Simulation summary

Compound	Space group	Functional	Calculated largest energy gap near the Fermi level [eV]	Calculated gap between the highest occupied and lowest unoccupied levels [eV]
Cd2HgMgSe4	Pmm2	HSE06	1.401	1.401